Computed values

| Compound | Functional | Largest local spin magnetic moment μ_spin [μ_B] |
|---|---|---|
| βII-Li2FeSiO4 | r2SCAN+rVV10 | 3.395 |